| compound | space group | functional | result |
|---|---|---|---|
| MgZnSn₂ | P4/mmm, no. 123 | DFT (r2SCAN) | ρλ along the worst axis 8.75 ×10⁻¹⁶ Ω m² |
| YRuZn | Pnma | DFT (r2SCAN) | ρλ along the worst axis 35.1 ×10⁻¹⁶ Ω m² |
| Y2Ni3Rh | R-3m | DFT (r2SCAN) | ρλ along the worst axis 11.4 ×10⁻¹⁶ Ω m² |
| Ba₃Sr₂Au₃ | Cm, no. 8 | DFT (r2SCAN) | ρλ along the worst axis 89.7 ×10⁻¹⁶ Ω m² |
| ThAgSn | P63/mmc | DFT (r2SCAN) | ρλ along the worst axis 43.0 ×10⁻¹⁶ Ω m² |
| NiAuSn2 | Pmmn | DFT (r2SCAN) | ρλ along the worst axis 15.0 ×10⁻¹⁶ Ω m² |
| Ca2N | P-3m1 | r2SCAN+rVV10 | ρλ along the worst axis 303 ×10⁻¹⁶ Ω m² |
| MnAl₂ | Pnma, no. 62 | DFT (r2SCAN) | ρλ along the worst axis 29.6 ×10⁻¹⁶ Ω m² |
| Zr₂Fe₂Co₁₅ | R3̄m, no. 166 | DFT (r2SCAN) | ρλ along the worst axis 16.9 ×10⁻¹⁶ Ω m²; transport spin polarization P_t 76 % |
| HoAuSn | P63mc | DFT (r2SCAN) | ρλ along the worst axis 174 ×10⁻¹⁶ Ω m² |
| VFeGaC | P3̄m1, no. 164 | DFT (r2SCAN) | ρλ along the worst axis 73.3 ×10⁻¹⁶ Ω m² |
| CuNi₆S₈ | R3̄, no. 148 | DFT (r2SCAN) | ρλ along the worst axis 66.0 ×10⁻¹⁶ Ω m²; transport spin polarization P_t 10 % |
| GdCuAl3 | I4mm | DFT (r2SCAN) | ρλ along the worst axis 25.2 ×10⁻¹⁶ Ω m² |
| CrTa₂Se₆ | C2/m, no. 12 | r2SCAN+rVV10 | ρλ along the worst axis 330 ×10⁻¹⁶ Ω m²; transport spin polarization P_t -38 % |
| Y₄HfAs₅ | I4/m, no. 87 | DFT (r2SCAN) | ρλ along the worst axis 33.0 ×10⁻¹⁶ Ω m² |
| Zr₄AgAu₃ | P4mm, no. 99 | DFT (r2SCAN) | ρλ along the worst axis 19.0 ×10⁻¹⁶ Ω m² |